Simulation summary

When neutral Sn on the Hf site (Sn_{Hf}) in trigonal HfS₄Sn in P3̄m1, No. 164 (24-atom cell) is calculated with revTPSS, the calculated E_LUMO − E_HOMO is 0.163 eV.

We ran PBEsol on Ge incorporated on the As sublattice (Ge_{As}) (next to 3 Ga and 1 In) in orthorhombic As₃Ga₂In in Imm2, No. 44 (1 in 15) and found that its calculated E_LUMO − E_HOMO is 0.000 eV.

We ran PBEsol on N incorporated on the As sublattice (N_{As}) in gallium arsenide (GaAs) (1 in 16) and found that its calculated E_LUMO − E_HOMO is 0.050 eV.

We ran HSE06@PBE on a neutral vacancy on the Nb sublattice (V_{Nb}) in orthorhombic perovskite potassium niobate (under -1% of biaxial strain in the (100) plane, 30-atom cell) and found that its calculated E_LUMO − E_HOMO is 2.694 eV, its net spin magnetization integrated over the cell is 1 μ_B and its maximum site-projected spin moment is 0.237 μ_B.

We ran PBE on neutral P on the Cd site (P_{Cd}) (3-fold site) in rhombohedral Cd₄KP₃ in R3̄m, No. 166 (under -3% of biaxial strain in the (0001) plane, 32-atom cell) (remark: doubtful: the moment doesn't fit the electron count, so bands are partly filled on this k-mesh) and found that its calculated E_LUMO − E_HOMO is 0.000 eV.

When Mn incorporated on the Si sublattice (Mn_{Si}) (site 2 of 3) in rhombohedral ordered Ge₀.₇Si₀.₃ in R3m, No. 160 (16.7% Mn) is calculated with PBE, the calculated E_LUMO − E_HOMO is 0.000 eV.

When N incorporated on the O sublattice (N_{O}) (next to 2 Cd and 4 Mg) in tetragonal ordered Mg₀.₅Cd₀.₂₅Zn₀.₂₅O in P4/mmm, No. 123 (1 in 16) is calculated with HSEsol, the calculated E_LUMO − E_HOMO is 0.745 eV, the net spin magnetization integrated over the cell is 1 μ_B and the maximum site-projected spin moment is 0.458 μ_B.

When Si substituting for Ga (next to 1 As and 3 P) in InGa2PAs2 in P3m1 (25% Si) is calculated with HSEsol, the calculated E_LUMO − E_HOMO is 0.000 eV.

We ran HSE06 on a neutral vacancy on the As sublattice (V_{As}) (site 1 of 2) in trigonal Al₆As₅Sb in P31m, No. 157 (36-atom cell) and found that its calculated E_LUMO − E_HOMO is 0.000 eV and its maximum site-projected spin moment is 0.095 μ_B.

We ran PW91 on C incorporated on the N sublattice (C_{N}) (site 4 of 6) in trigonal Al₅InN₆ in P3m1, No. 156 (16.7% C) and found that its calculated E_LUMO − E_HOMO is 0.000 eV.

We ran PBE0 on a neutral vacancy on the Sb sublattice (V_{Sb}) in hexagonal BeNaSb in P6₃/mmc, No. 194 (under -1.6% of biaxial strain in the (0001) plane, 24-atom cell) (remark: doubtful: the step to a band edge, which was taken from another method's bands, may not hold here) and found that its calculated E_LUMO − E_HOMO is 0.000 eV.

When Bi incorporated on the W sublattice (Bi_{W}) in trigonal ordered W₀.₅Mo₀.₅Se₁.₅Te₀.₅ in P3m1, No. 156 (1 in 4) is calculated with SCAN, the calculated E_LUMO − E_HOMO is 0.000 eV.

We ran HSE06 on As incorporated on the Se sublattice (As_{Se}) (site 1 of 4) in trigonal ordered Cd₀.₇₅Zn₀.₂₅Se in P3m1, No. 156 (25% As) and found that its calculated E_LUMO − E_HOMO is 0.000 eV.

We ran HSE06 on C incorporated on the N sublattice (C_{N}) (site 4 of 4) in monoclinic Ge₂HfN₄ in Cc, No. 9 (1 in 16) and found that its calculated E_LUMO − E_HOMO is 1.460 eV, its net spin magnetization integrated over the cell is 1 μ_B and its maximum site-projected spin moment is 0.401 μ_B.

We ran PBE+D3(BJ) on neutral In on the Se site (In_{Se}) in trigonal ordered InTe₀.₂₅Se₀.₂₅S₀.₅ in P3m1, No. 156 (32-atom cell) and found that its calculated E_LUMO − E_HOMO is 0.000 eV.

When Ga incorporated on the Ge sublattice (Ga_{Ge}) in rhombohedral GeSb₂Se₄ in R3m, No. 160 (1 in 4) is calculated with rev-vdW-DF2, the calculated E_LUMO − E_HOMO is 0.000 eV.

We ran LDA on Te substituting for As in InAlSbAs in P3m1 (11.1% Te) and found that its calculated E_LUMO − E_HOMO is 0.000 eV.

When a neutral vacancy on the Sb sublattice (V_{Sb}) (next to 3 Al and 1 Ga) in monoclinic Al₅As₂GaSb₄ in C2, No. 5 (36-atom cell) is calculated with PBE (remark: doubtful: the moment doesn't fit the electron count, so bands are partly filled on this k-mesh), the calculated E_LUMO − E_HOMO is 0.000 eV.

When C substituting for N (site 2 of 2) in beta-Ge3N4 in P63/m (12.5% C) is calculated with PBE, the calculated E_LUMO − E_HOMO is 0.000 eV.

We ran PBE on N incorporated on the O sublattice (N_{O}) (next to 1 Cd and 3 Zn) in trigonal ordered Cd₀.₅Zn₀.₅O in P3m1, No. 156 (5.56% N) and found that its calculated E_LUMO − E_HOMO is 0.000 eV.

When Br incorporated on the Te sublattice (Br_{Te}) in orthorhombic ordered Hg₀.₅Zn₀.₅Se₀.₅Te₀.₅ in Pmm2, No. 25 (1 in 8) is calculated with LDA, the calculated E_LUMO − E_HOMO is 0.000 eV.

When CuAsN2 in I-42d is calculated with LDA, the calculated E_LUMO − E_HOMO is 0.019 eV.

We ran LDA on rhombohedral BiSSbTe₂ in R3m, No. 160 and found that its calculated E_LUMO − E_HOMO is 0.175 eV.

When neutral Te on the Pb site (Te_{Pb}) in rock salt lead telluride (32-atom cell) is calculated with WC, the calculated E_LUMO − E_HOMO is 0.000 eV.